First-principles data

[r²SCAN] monoclinic ordered Cu2FeSi0.5Ge0.5S4 in No. 6: highest spin magnetic moment among all atomic sites = 3.318 μ_B
[DD-r2SCANH] monoclinic ordered VI1.25Br0.75 in No. 8 (remark: not the ground state): highest spin magnetic moment among all atomic sites = 2.758 μ_B